Calculated properties

[PBEsol] BaSr2Zr3O9 [P4/mmm]: heat of formation = -3.3 eV/atom
[r2SCAN] omega-Ta [P6/mmm]: lowest optical-branch frequency at the BZ center (negative for an imaginary mode) = -100.0 cm-1
[HSE06] Mg2Si2PSb3 [C2]: D_calc = 3.797 g/cm^3, average nearest-neighbor distance ⟨d_NN⟩ = 2.459 Å, unit-cell parameter a = 12.77 Å, lattice parameter b = 6.270 Å, cell length c = 6.155 Å, ∠(a, c) of the conventional cell = 117.2 deg
[r2SCAN] chalcopyrite BeSnAs2: D_calc = 5.172 g/cm^3, average nearest-neighbor distance ⟨d_NN⟩ = 2.364 Å, unit-cell parameter a = 5.615 Å, cell length c = 11.30 Å, ⟨d_NN⟩ (As site, 2-fold coordination) = 2.280 Å
[HSE06] ordered Sn0.5Ge0.5O [P4/nmm], +2% uniaxial strain along [100]: calculated bandgap = 1.2 eV
[HSE06] Ru3ZnGa2 [P4/mmm]: C33 = 268.6 GPa, C44 = 133.2 GPa, ν_VRH = 0.330, speed of sound (longitudinal, polycrystalline) = 5.558 km/s, shear sound speed (polycrystalline) = 2.803 km/s, Debye temperature Θ_D from the average sound velocity = 393.5 K
[PBEsol] Sr2ZnPBi [P21/m]: volume = 30 Å^3/atom
[LDA] V2NbRu [P4/mmm]: near-Fermi-level density of states (DOS, window half-width ≈ 0.4 eV) = 0.701 states/eV per atom
[r2SCAN] GaAl2N3 [Cmc21]: D_calc = 4.277 g/cm^3, average nearest-neighbor distance ⟨d_NN⟩ = 1.896 Å, unit-cell parameter a = 9.391 Å, lattice parameter b = 5.420 Å, cell length c = 5.056 Å, ⟨d_NN⟩ (Ga site, 4-fold coordination) = 1.953 Å
[rSCAN] MgIrGa [I4mm], -1% biaxial strain in the (001) plane: near-Fermi-level density of states (DOS, window half-width ≈ 0.2 eV) = 0.323 states/eV per atom, average v_F = 3.317 10⁵ m/s
[rSCAN] Ca2CuN2 [I4/mmm]: near-Fermi-level density of states (DOS, window half-width ≈ 0.2 eV) = 0.679 states/eV per atom
[HISS+SOC] Zn3PBrI2 [Pm]: calculated min. direct gap = 3.249 eV
[HISS] Cd4SnSe5 [I4/mmm], -1% uniaxial strain along [110]: near-Fermi-level density of states (DOS, window half-width ≈ 0.2 eV) = 0.078 states/eV per atom, energy difference ΔE with respect to the unstrained lattice = 0.820 meV/atom, stress along the uniaxial loading direction (positive for tension) = -1.113 GPa
[r2SCAN+SOC] InGaAl3As5 [Imm2]: heat of formation = -0.5 eV/atom
[HSE06] SrAuP [P-6m2]: bulk modulus B_0 = 69 GPa
[PBEsol] LiCa4Ga3N6 [Im-3m]: heat of formation = -0.4 eV/atom